1. orthorhombic Fe₃Mn in Cmmm, (0 1 0) surface, 3.9-Å-thick slab: optB88-vdW (remark: doubtful) density of states within about 0.2 eV of the Fermi level 0.999 states/eV per atom, spin polarisation near the Fermi level -19.84 %, largest spin moment on one atom 2.616 μB
2. Co2Cu3 in Immm, (001) surface, 6.3 Å film: DFT-LDA density of states within about 0.2 eV of the Fermi level 1.369 states/eV per atom, spin polarisation near the Fermi level -79.39 %, largest spin moment on one atom 1.695 μB
3. ordered W₀.₅Mo₀.₅Si₂, film with its surfaces parallel to the (010) planes, thickness ≈ 8 Å, indexed as {001} in the underlying tetragonal cell: DFT (PBEsol) (remark: doubtful) density of states within about 0.2 eV of the Fermi level 0.509 states/eV per atom
4. niobium (Nb), (1 1 0) surface, 11.7-Å-thick slab: DFT (r2SCAN) density of states within about 0.2 eV of the Fermi level 1.369 states/eV per atom